First-principles data

[B2GP-PLYP-D3(BJ)//ωB97X-D3(BJ)] gaseous GeH2(OH)2, name: dihydroxygermane (remark: not checked against measurements; the ion is at best metastable): adiabatic electron affinity EA_ad = -0.65 eV, anion vertical electron detachment energy (VEDE) = 0.99 eV
[DFT-r2SCAN] interfacial S in the Mo(110)/Ti-TiN(111) coincidence interface (Ti-terminated TiN), substitutional at the most loosely packed Mo site, 0.98 nm² per solute, 14:13 supercell matching, rotation 0.8°, in-plane strain in TiN of 0.2% and -2.7% (remark: not checked against measurements; an idealized interface, with no sites tried inside the TiN): segregation energy from substitutional solution in bulk molybdenum (negative when the solute is bound) = -1.46 eV
[rev-vdW-DF2] reaction Ru(EtCp)(dmpd)* → Ru(EtCp)* + dmpd* on Ru(0001) precovered with 1.3 dmpd per nm², 1.59 nm² cell, dmpd: 2,4-dimethylpentadienyl (remark: this method missed its lab check on clean surfaces' barriers; any barrier to entering the layer is left out; only an estimate, as no saddle converged): TS energy vs. gas-phase reactant = -0.09 eV
[ωB97X-D3(BJ)] gaseous BH2(AsH3), name: (arsine)dihydridoboron (remark: the neutral has a lower form): zero-point vibrational energy = 1.184 eV, smallest harmonic wavenumber = 149 cm^-1, ω_max (harmonic) = 2734 cm^-1
[PBE0-D3(BJ)] gas-phase reaction La(OiPr)3 + NH3 → La(NH2)(OiPr)2 + iPrOH (remark: not checked against measurements; the saddle lies below the separated products; the reactants first form a complex; the barrier from the reactants' complex may be much higher): HTS − ΣH(separated reactants) at 298 K, one step = -9.5 kJ/mol, Eyring activation entropy of one step at 298 K and 1 bar, with separated reactants as reference = -156 J/(mol K)
[rev-vdW-DF2//r2SCAN+rVV10] SiH2Cl2* on β-Ga2O3(010) fluorinated with 2.9 on-top and 8.7 bridging F per nm², intact molecule, surface coverage 0.73 nm^-2 (remark: not checked against measurements; the surface is metastable, as it has a lower form; at best metastable, as a reacted form is lower in r2SCAN+rVV10): adsorption energy, defined as E(adsorbate/surface) − E(surface) − E(free adsorbate) = -0.64 eV
[HSE06 on r2SCAN geometries] amorphous Ga-Zn-O with Ga:Zn = 1:5, O atom (neighbours Ga at 1.82 Å (which has 4 O), Zn at 1.95 Å (3 O), Zn at 1.99 Å (4 O); 2.47 Å from the defect) at an O vacancy (charge +1; the missing O was bonded to 1 Ga and 3 Zn; nearest metals Zn at 1.4 Å, Zn at 2.1 Å, Zn at 2.2 Å, Ga at 2.3 Å and Zn at 3.4 Å) (remark: a learned potential made the glass; this form is never the stable one in HSE06): spin-up minus spin-down s-electron count in the atomic PAW sphere = 0.004 electrons, α minus β p-electron population in the atom's PAW sphere = 0.036 electrons
[DD-r2SCAN] zinc blende SiGe (space group F-43m), interstitial hydrogen (H_i), ordered-alloy cell, N↑ − N↓ equivalent to 1 μB with defect charge 0 and 0 μB with defect charge -1 (remark: one charge is never the lowest (negative U); such values missed their lab check): lattice relaxation energy in charge state 0, starting from the relaxed structure of charge state -1 = 0.10 eV, S (q = 0, from the q = -1 geometry) = 5.6, effective mode energy in charge state 0, one-dimensional 0/-1 configuration coordinate = 17 meV, lattice relaxation energy in charge state -1, starting from the relaxed structure of charge state 0 = 0.12 eV, S (q = -1, from the q = 0 geometry) = 6.4, effective mode energy in charge state -1, one-dimensional 0/-1 configuration coordinate = 19 meV
[scalar-relativistic r2SCAN] isolated neutral Al–Mo atom pair, lowest state found, positive when the dipole vector (− to +) points toward Mo: permanent dipole moment (PDM) at R = 0.2 Å = -2.19 D, permanent dipole moment (PDM) at R = 0.25 Å = -2.78 D, permanent dipole moment (PDM) at R = 0.3 Å = -2.94 D, permanent dipole moment (PDM) at R = 0.35 Å = -2.61 D, permanent dipole moment (PDM) at R = 0.4 Å = -2.29 D, permanent dipole moment (PDM) at R = 0.45 Å = 1.20 D
[DFT-r2SCAN] amorphous multicomponent oxide with In, Ga and Zn cations in a mole ratio of 1:1:2, Zn atom (bonded to 4 O; 3.92 Å from the defect) at an O vacancy holding one H (charge +1; as H on metal; the missing O was bonded to 1 In, 1 Ga and 1 Zn; nearest metals Ga at 1.6 Å, In at 2.1 Å, Zn at 2.4 Å, Zn at 3.2 Å and Zn at 3.3 Å) (remark: such values missed their lab check; a learned potential made the glass; the sign means little, as η is near 1): nuclear quadrupole coupling constant C_Q of ⁶⁷Zn = -10.7 MHz, EFG tensor asymmetry = 0.90
[DFT-r2SCAN] amorphous In-Zn oxide (In:Zn = 1:2), O atom (bonded to 1 In and 3 Zn; 3.21 Å from the defect) at an O vacancy holding one H (charge -1; as H on metal; the missing O was bonded to 1 In and 2 Zn; nearest metals Zn at 1.8 Å, Zn at 2.0 Å, In at 2.2 Å, In at 3.2 Å and Zn at 3.3 Å) (remark: not checked against measurements; a learned potential made the glass; it may ionize in a larger cell; metals trap two of the electrons, and in HSE06 such forms are almost never as stable as charge +1; without the cell's charged background, about 0.2 eV higher per unit of positive charge; with the core hole its sign may differ): initial-state ΔBE(O 1s) vs. the O mean in the defect-free film = 0.32 eV, ΔEB(O 1s, initial state) with respect to the same site in the defect-free cell = 0.02 eV
[RPBE on r2SCAN+rVV10 geometries] one Sb atom on free-standing monolayer 1T-HfS2 with two S vacancies, one in each face and as close as they can be (remark: not checked against measurements; may not be converged; leaving the opening costs more): out-of-plane migration barrier through the layer from the landing site = 2.23 eV
[PBE0-D3(BJ)] gaseous Ag(hfac)(NH3), hfac: hexafluoroacetylacetonato: shortest Ag–O bond distance between the central atom and a ligand = 2.149 Å, longest silver-oxygen distance from centre to ligand = 2.353 Å, Ag-N internuclear separation (center-ligand) = 2.179 Å, q_IAO of the central Ag = 0.66 e, central-atom Ag charge from Bader charge analysis = 0.63 e
[optB88-vdW//r2SCAN+rVV10] amorphous HfO2 with 6.7 OH per 100 Å² of surface, reaction SiMe3(NHSiMe3) → SiMe3* + NHSiMe3* (SiMe3(NHSiMe3) = hexamethyldisilazane), 1.19 nm² supercell (remark: r2SCAN+rVV10 missed its lab check on barriers; one patch of a glass that a learned potential made): activation barrier from the adsorbed state = 1.27 eV, energy of the transition state with respect to the separated reactants = 0.06 eV
[harmonic transition-state theory on rev-vdW-DF2] the reaction IrH(CO)4* → Ir(CO)4* + H* on Ir(111) (remark: this method missed its lab check on barriers; a ligand is bound by another atom than usual; it probably has a faster way to split; only an estimate, as no saddle converged; a reactant or product has no intact minimum): log10(k_rev/s⁻¹) at 300 °C, per site at unit coverages = 8.1
[ωB97M-V/SMD//B3LYP-D4] aqueous-phase attack of the HF2⁻ ion that cleaves the Si–N bond of SiF3-NHSiH3 (a cluster representing silicon nitride), 3 additional explicit H₂O, etchant at 1 mol L⁻¹, associative reaction path (remark: this method missed its lab check): Gibbs energy ΔG of the post-reactive complex relative to the reactants at infinite separation (25 °C) = -82.4 kJ/mol